Calculated properties

| Compound | Symmetry | System | Functional | Remark | Result |
|---|---|---|---|---|---|
| cobalt monosilicide (CoSi) | P2$_{1}$3 | isolated 0.76 nm thick (111) slab, 12 atomic layers, inequivalent faces, top face Co-terminated and cut 0.71 Å above the next Si layer, ordered Cl overlayer of 3 atoms/nm² on the top face, T = 300 K, transport along [10$\bar{1}$], projected onto atomic spheres | r2SCAN | magnetic here, unlike the bulk, perhaps spuriously; functionals differ widely on its moments | fraction of the ballistic conductance carried by layer 6 from the top (Si) 3.1 %; fraction of the ballistic conductance carried by layer 7 from the top (Co) 24.3 %; fraction of the ballistic conductance carried by layer 8 from the top (Si) 0.8 %; fraction of the ballistic conductance carried by layer 9 from the top (Co) 6.7 %; fraction of the ballistic conductance carried by layer 10 from the top (Si) 3.7 %; fraction of the ballistic conductance carried by layer 11 from the top (Co) 20.8 % |
| gaseous Si(SiH3)2 | - | name: bis(silyl)silicon | G0W0@ωB97X-D3(BJ)//ωB97X-D3(BJ) | - | negative of the energy of occupied level 7 relative to vacuum, counted from the highest, degenerate levels grouped 18.7 eV |
| [Ir(C$_{2}$H$_{3}$N$_{3}$)(H$_{2}$O)$_{5}$]³⁺(aq) | - | octahedral, singlet, ligand bound by 1 ring N, protonated at ring N; ligand, in any protonation state: 1,2,4-triazole | ωB97M-V/SMD//B3LYP-D4 with no outer waters | - | HOMO energy -10.223 eV; LUMO level (possibly a diffuse orbital) 0.256 eV; implicit solvation energy -1801.2 kJ mol⁻¹; dipole moment relative to the centre of mass 3.86 D |
| clean GaN(10$\bar{1}$0) surface | - | ordered monolayer of the phosphonic acid C10H6F17O3P (R-PO(OH)2 → RPO3H* + H*, R = 1H,1H,2H,2H-perfluorodecyl, H* on a surface anion), 1-molecule cell, 3.04 molecules/nm² | rev-vdW-DF2 | protons moved, so the layer isn't quite the equation's product | number of gauche torsions along the tails, N$_{g}$ 0 per cell; average number of bonds anchoring the adsorbate to the surface 2 per molecule; mean O_ads–Ga_surf bond length 1.85 Å |
| an O vacancy near the interface of amorphous ZrO2 on amorphous SiO2 | - | 1.2 Å into the amorphous ZrO2 from interface 1 | r2SCAN | one site in one model; one charge is only metastable; the glass itself may hold the carrier; the defect moves or rebonds away from this site; a lower structure may be missing; the same calculation in HSE06 missed its lab check | thermodynamic transition level ε(+2/+1) relative to the valence band maximum of amorphous ZrO$_{2}$ 4.37 eV |
| free-standing ZrO$_{2}$ slab (parent phase: polar orthorhombic Pca21, orientation: (111), cation layers: 6) | - | polar axis c, with 1 × (OH⁻ added on the positive face and H⁺ added on the negative face), doped with 1 Ti for Zr per 46 Å² cell, dopants in the outermost cation layer at the polarization's positive face | r2SCAN+rVV10 | not checked against measurements; sensitive to the arrangement of H | vacuum-level offset of the doped film minus that of the undoped film (positively polarized surface relative to negatively polarized surface) 0.10 eV |
| gas-phase dissociation V(SMe)4⁺ → V(SMe)3 + SMe⁺ (rearranged) | - | - | ωB97M-V//ωB97X-D3(BJ) | not checked against measurements; far from the other functionals; the double hybrid and the other functionals disagree | D(0 K) 2.59 eV |
| aqueous [Zr(C$_{6}$H$_{5}$O)(OH)$_{3}$(H$_{2}$O)$_{2}$] complex | - | octahedral, singlet, ligand bound by 1 phenolic O; ligand, in any protonation state: phenolate | B3LYP-D4/C-PCM with 12 explicit outer waters | - | ⟨r(Zr–O_phenolic)⟩ 2.027 Å; mean bond length ⟨Zr–OH⟩ 2.041 Å; average Zr–O distance to the coordinated water molecules 2.343 Å; total number of HBs donated to the outer solvating waters 7; number of H-bonds accepted by the solute from the outer waters 6 |